First-principles data

With HISS, we obtain for a slab cut parallel to the (110) plane of AuAg6Zn2 (~11 Å thick, indexed on the ordered crystal's axes) a theoretical E_gap of 0.00 eV.
Calculations on Ag2HgGeSe4 (I-42m) with HISS+SOC yield a theoretical E_gap of 0.74 eV.
Calculations on the Ag2TeI4(101) surface (I4/m) (11.0 Å thin film) with r2SCAN+rVV10 yield a theoretical E_gap of 1.82 eV.
With r2SCAN+SOC, we obtain for AgZn2AlSe4 (I-42m) a theoretical E_gap of 1.55 eV.
With HSE12, we obtain for the YScGe2(010) surface (Pmc21) (16.7 Å thin film) a theoretical E_gap of 0.00 eV.
With HISS+SOC, we obtain for the (100) surface of AuAgIn (I4mm) (10.7 Å film) a theoretical E_gap of 0.00 eV.
With PBEsol+DMFT, we obtain for the MoCo3(100) surface (Pmmn) (4.0 Å thin film) a theoretical E_gap of 0.00 eV.
With DFT-HSE06, we obtain for Zr2TiPd2Ni2As4 (Pm) a theoretical E_gap of 0.00 eV.
Calculations on the (010) surface of CdZnO2 (Pna21) (10.3 Å film) with HLE16 yield a theoretical E_gap of 2.34 eV.
Calculations on the (100) surface of Cu2Ge3O8 (C2/m) (14.4 Å film) with mBEEF (remark: not the ground state) yield a theoretical E_gap of 0.35 eV.
Calculations on PbSn3Te2Se2 (Cmmm) with WC yield a theoretical E_gap of 0.00 eV.
With AM05, we obtain for SrInGeH (P3m1) a theoretical E_gap of 0.52 eV.
With sX-LDA, we obtain for InSb3S6 (Cmc21) a theoretical E_gap of 1.69 eV.
With DFT-HSE06, we obtain for PbHg3Se4 (I-42m) a theoretical E_gap of 1.25 eV.
Calculations on Cu2Si (P4/nmm) with DFT-HSE06 yield a theoretical E_gap of 0.00 eV.
With DFT-HSE06, we obtain for a (10-10) film of MgSc3In2 (about 9 Å thick ({211} on the underlying cubic axes), with Pb for the outermost In) a theoretical E_gap of 0.00 eV.
Calculations on the (101) surface of Sc5RhGa4 (P4/mmm) (12.9 Å film) with HSE12 yield a theoretical E_gap of 0.00 eV.
Calculations on Tl4Ga4S6TeSe (Cm) with B1WC yield a theoretical E_gap of 1.36 eV.
With DFT-HSE06, we obtain for the (10-10) surface of MgLaCu2 (P63/mmc) (7.9 Å film) a theoretical E_gap of 0.00 eV.
With r2SCAN+D4, we obtain for the MgZnS2(110) surface (I-42d) (5.9 Å thin film) a theoretical E_gap of 3.40 eV.
With HISS, we obtain for the Cs2PbCl2Br2(100) surface (I4/mmm) (11.2 Å thin film) a theoretical E_gap of 4.33 eV.
Calculations on the (11-20) surface plane of LaSF (lanthanum fluoride sulfide) (P-6m2) (12.3 Å thin film) with DFT (LDA) yield a theoretical E_gap of 1.72 eV. As measured, bulk LaSF (tetragonal, PbFCl type, P4/nmm) has an optical gap of 3.0 eV (diffuse reflectance).
Calculations on SiSn (Pnnm) with DFT-HSE06 yield a theoretical E_gap of 0.97 eV.
Calculations on the (010) surface of Sc2Ge2Te5 (Cm) (11.7 Å film) with DFT-PBEsol yield a theoretical E_gap of 0.96 eV.
With DFT-HSE06, we obtain for the NbPt6Ni2(100) surface (C2/m) (11.0 Å thin film) a theoretical E_gap of 0.00 eV.
Calculations on the TiWCu(100) surface (P4/nmm) (7.8 Å thin film) with DFT-PBEsol yield a theoretical E_gap of 0.00 eV.
With HSE06+D3(BJ), we obtain for TiHf2TaSe8 (P2/m) a theoretical E_gap of 0.00 eV.
With DFT-r2SCAN, we obtain for Y2Pd5Ge2 (P4/mmm) a theoretical E_gap of 0.00 eV.
With DFT-r2SCAN, we obtain for Ni6Zn2C (Fm-3m) a theoretical E_gap of 0.00 eV.
Calculations on AuSb (Fm-3m) with HSE12s yield a theoretical E_gap of 0.00 eV.
Calculations on Rb4AlInGa4 (Imm2) with DFT-HSE06 yield a theoretical E_gap of 0.52 eV.
With DFT (LDA), we obtain for a 2D form of NbTe2 (niobium ditelluride) (P63/mmc) (layer number N = 1) a theoretical E_gap of 0.00 eV. Experimentally, bulk NbTe2 (phase not stated) has a band gap of 0 eV (metallic, no gap).